When ScIn$_2$Cu$_3$O$_6$ (C2/m, #12) is calculated with r2SCAN meta-GGA, the energy of mixing ΔE$_{mix}$ (reference states: ScCuO$_2$ and InCuO$_2$, both in space group R$\bar{3}$m) is 19.57 meV atom⁻¹.